Calculated properties

With r²SCAN ΔSCF on r²SCAN+rVV10 geometries, we obtain for a surface Zr atom (bonded to 6 O, and to N of the adsorbate; 0.9 Å below the adsorbate-free surface's top heavy atom; one of 2 alike) beside intact adsorbed SiH(NMe2)3 on clean m-ZrO2(-111) (coverage 0.75 per nm²) (remark: its lab check passed, but had no case like this; less sure for a transition metal in a compound) a ΔBE_initial(Zr 3d5/2) vs. substrate peak of -0.20 eV.